## calcium gold gallium antimonide Ca2Au3Ga4Sb (P-4m2)
DFT (r2SCAN) results
Fermi-level DOS projected onto Ca 3d orbitals (per eV per Ca atom): 0.29
Fermi-level DOS projected onto Au 5d orbitals (per eV per Au atom): 0.076
Fermi-level DOS projected onto Ga 4s orbitals (per eV per Ga atom): 0.050
Fermi-level DOS projected onto Ga 4p orbitals (per eV per Ga atom): 0.36
Fermi-level DOS projected onto Sb 5s orbitals (per eV per Sb atom): 0.053
Fermi-level DOS projected onto Sb 5p orbitals (per eV per Sb atom): 0.21

## Sc-Ti compound Sc3Ti (Imm2)
DFT (r2SCAN) results
remark: metallic, and in good metals electrons carry most of the heat
bulk modulus divided by modulus of rigidity: 1.79
longitudinal wave velocity: 5.77 km s⁻¹
speed of sound (transverse waves): 3.27 km s⁻¹
average sound velocity: 3.63 km s⁻¹
T_Debye: 380 K
minimum lattice thermal conductivity: 0.85 W/(m·K)

## ordered Mg0.25Zn0.75O (Pmn21)
DFT (r2SCAN) results
average Mg Bader charge: 1.74 e
average Zn Bader charge: 1.27 e
average O Bader charge: -1.39 e

## manganese gold protactinium oxide MnAuPaO6 (P42nm)
r2SCAN+U results
Mn spin moment magnitude (with SOC): 2.74 μB

## C14H16N2O6S2 (P21/c)
r2SCAN+rVV10 results
formation energy: -0.34 eV per atom

## Ca2NiRh3Sb4 (P-4m2)
DFT (r2SCAN) results
real dielectric function ε1(633 nm): -3.5
imaginary permittivity ε″ at 633 nm: 9.3

## RbNiRhBr6 (P312)
r2SCAN+U+rVV10 results
depth of the opposite-spin VBM below the overall VBM: 0.01 eV
opposite-spin conduction band edge above the CBM: 0.02 eV

## langasite-type Ba3Ga3TaSi2O14
DFT (r2SCAN) results
number of electrons in occupied 5p states per Ba atom: 5.9
barium 5p band centre (filled states only, valence band top at zero): -9.86 eV
number of electrons in occupied 4s states per Ga atom: 0.5
gallium 4s band centre (filled states only, valence band top at zero): -5.70 eV
number of electrons in occupied 4p states per Ga atom: 0.8
gallium 4p band centre (filled states only, valence band top at zero): -3.39 eV

## francium mercury fluoride FrHgF3 (Pm-3m)
r2SCAN shifted to the HSE06 gap + spin-orbit coupling results
coefficient of direct absorption for 589 nm light: 0.00 per μm
ideal PCE at 0.5 μm absorber thickness (direct transitions only): 0.0 %

## cesium potassium lithium selenide CsKLi2Se2 (P4mm)
r2SCAN + spin-orbit coupling results
spin splitting of the valence band: 0.00 meV
magnitude of the conduction-band spin splitting: 0.00 meV
SOC-induced spin-splitting parameter α (conduction band): 0.07 eV Å

## Ca-Y-Ag compound CaYAg2 (P4/mmm)
DFT (r2SCAN) results
density of states at the Fermi level: 0.68 per eV per atom

## HfZr2Al (P4/mmm)
DFT (r2SCAN) results
interband imaginary permittivity ε″ at 3 eV: 14
interband imaginary permittivity ε″ at 5 eV: 6.2

## Bi6TeO12 (R-3)
GW (G0W0@r2SCAN) results
theoretical smallest direct gap: 4.07 eV
quasiparticle renormalization factor Z at the VBM: 0.77
Z(CBM): 0.81
theoretical band gap with SOC: 3.68 eV
theoretical minimum direct band gap with spin-orbit coupling: 3.89 eV

## strontium lutetium selenide SrLu2Se4 (Pnma)
r2SCAN + spin-orbit coupling results
spin splitting of the valence band: 0.00 meV
valence-band spin-splitting constant: 0.00 eV Å
magnitude of the conduction-band spin splitting: 0.00 meV
SOC-induced spin-splitting parameter α (conduction band): 0.00 eV Å

## Ti-Rh-Pd-Al compound Ti2RhPdAl2 (P-6m2)
DFT (r2SCAN) results
interband imaginary permittivity ε″ at 0.5 eV: 84
interband imaginary permittivity ε″ at 0.75 eV: 71
interband imaginary permittivity ε″ at 1 eV: 51
interband imaginary permittivity ε″ at 1.25 eV: 34
interband imaginary permittivity ε″ at 1.5 eV: 27
interband imaginary permittivity ε″ at 2 eV: 22

## ScTi2AuN (P4/mmm)
DFT (r2SCAN) results
volume-normalised absorption cross-section of a small spherical particle in water over 400–700 nm: 16 μm²/μm³
volume-normalised absorption cross-section of a small spherical particle in water over 700–1350 nm: 4.7 μm²/μm³